Calculated properties

compound; symmetry; method; result
CsRb2K2P4; C2/m; r²SCAN+rVV10; "nearest neighbours (P–P) 2.18 Å; nearest neighbours (K–P) 3.34 Å; nearest neighbours (Rb–P) 3.43 Å; nearest neighbours (Cs–P) 3.65 Å"
SrLaAuSi3; Fmmm; r²SCAN; "nearest neighbours (Si–Si) 2.37 Å; nearest neighbours (Au–Si) 2.44 Å; nearest neighbours (Sr–Si) 3.29 Å; nearest neighbours (La–Si) 3.32 Å"
intermetallic Y4Co4In; C2/m, #12; r²SCAN; "nearest neighbours (Co–Co) 2.21 Å; nearest neighbours (Co–In) 2.72 Å; nearest neighbours (Y–Co) 2.91 Å"
SrCa2PbSe4 (strontium calcium lead selenide); P2/m, #10; r²SCAN+rVV10; "nearest neighbours (Ca–Se) 2.97 Å; nearest neighbours (Pb–Se) 3.08 Å; nearest neighbours (Sr–Se) 3.09 Å"
intermetallic Sc4MgAg; P4/mmm, #123; r²SCAN; "nearest neighbours (Sc–Ag) 2.96 Å; nearest neighbours (Sc–Mg) 3.18 Å"
Sc2MgCSb; P4/mmm; r²SCAN; "nearest neighbours (Mg–C) 2.17 Å; nearest neighbours (Sc–C) 2.28 Å; nearest neighbours (Sc–Sb) 3.15 Å"
Ca2GaIrO6 (calcium gallium iridium oxide); C2/m, #12; r²SCAN; "nearest neighbours (Ir–O) 1.95 Å; nearest neighbours (Ga–O) 1.97 Å; nearest neighbours (Ca–O) 2.28 Å"
Sr2ZnSnN; P21/m; r²SCAN+rVV10; "nearest neighbours (Zn–N) 1.89 Å; nearest neighbours (Sr–N) 2.54 Å; nearest neighbours (Zn–Sn) 2.64 Å"
intermetallic Zr7Bi2; P-62m, #189; r²SCAN; "nearest neighbours (Zr–Zr) 2.78 Å; nearest neighbours (Zr–Bi) 3.03 Å"
Y3MgRh8; R3m; r²SCAN; "nearest neighbours (Rh–Rh) 2.61 Å; nearest neighbours (Y–Rh) 3.00 Å; nearest neighbours (Mg–Rh) 3.02 Å"
Na2LiInBr4; Cmcm; r²SCAN+rVV10; "nearest neighbours (Li–Br) 2.46 Å; nearest neighbours (Na–Br) 2.89 Å; nearest neighbours (In–Br) 3.33 Å"
NaIn2NpCl6 (sodium indium neptunium chloride); C2/m, #12; r²SCAN+rVV10; "nearest neighbours (Na–Cl) 2.71 Å; nearest neighbours (Np–Cl) 2.72 Å; nearest neighbours (In–Cl) 3.15 Å"
Cs2SrCdSb2 (cesium strontium cadmium antimonide); Pmc21, #26; r²SCAN+rVV10; "nearest neighbours (Cd–Sb) 2.97 Å; nearest neighbours (Sr–Sb) 3.36 Å; nearest neighbours (Cs–Sb) 3.57 Å"
Hf6CrAs2 (hafnium chromium arsenide); P-62m, #189; r²SCAN; "nearest neighbours (Hf–Cr) 2.59 Å; nearest neighbours (Hf–As) 2.82 Å"
RbY2CuTe4 (rubidium yttrium copper telluride); Cmcm, #63; r²SCAN+rVV10; "nearest neighbours (Cu–Te) 2.61 Å; nearest neighbours (Y–Te) 3.03 Å; nearest neighbours (Rb–Te) 3.47 Å"
Cs2NaCaBr5; Cmc21; r²SCAN+rVV10; "nearest neighbours (Na–Br) 2.73 Å; nearest neighbours (Ca–Br) 2.89 Å; nearest neighbours (Cs–Br) 3.45 Å"
RaPd(IO3)4; P1, #1; r²SCAN; "nearest neighbours (I–O) 1.80 Å; nearest neighbours (Pd–O) 2.00 Å; nearest neighbours (Ra–O) 2.81 Å"
Li2PaPuSe4; P2/m; r²SCAN; "nearest neighbours (Li–Se) 2.83 Å; nearest neighbours (Pa–Se) 2.89 Å; nearest neighbours (Pu–Se) 2.94 Å"
Cs2Mg3F8 (cesium magnesium fluoride); C2/m, #12; r²SCAN; "nearest neighbours (Mg–F) 1.97 Å; nearest neighbours (Cs–F) 2.82 Å"
Zr2CrNiIr2Al2; P-4m2; r²SCAN; "nearest neighbours (Ir–Al) 2.70 Å; nearest neighbours (Ni–Al) 2.70 Å; nearest neighbours (Zr–Ir) 2.71 Å; nearest neighbours (Zr–Ni) 2.71 Å; nearest neighbours (Zr–Cr) 2.75 Å"
intermetallic La2Y3Sn2; C2/m, #12; r²SCAN; "nearest neighbours (Y–Sn) 3.12 Å; nearest neighbours (La–Sn) 3.36 Å"
Rb4Sc3UTe8; R-3m; r²SCAN+rVV10; "nearest neighbours (Sc–Te) 2.98 Å; nearest neighbours (U–Te) 3.13 Å; nearest neighbours (Rb–Te) 3.51 Å"
intermetallic Zr2TiRh2In3; Amm2, #38; r²SCAN; "nearest neighbours (Ti–Rh) 2.69 Å; nearest neighbours (Zr–Rh) 2.76 Å; nearest neighbours (Rh–In) 2.85 Å"
intermetallic BaAuGa3; I4mm, #107; r²SCAN; "nearest neighbours (Au–Ga) 2.64 Å; nearest neighbours (Ba–Ga) 3.43 Å"